| crystal | system | functional | ground-state spin multiplicity |
|---|---|---|---|
| gaseous Mo(CO)4(NMe3)⁻ | anion of: tetracarbonyl(trimethylamine)molybdenum | ωB97M-V//ωB97X-D3(BJ) | 2 |